Crystal & Functional & Work of separation [J/m²] & Shortest distance across [Å] & Interface dipole [eV] \\
\hline
Fm-3m Rb2PtCl6(111) on P63/mmc MoSe2(0001) & r2SCAN+rVV10 & 0.307 & 3.73 & -0.139 \\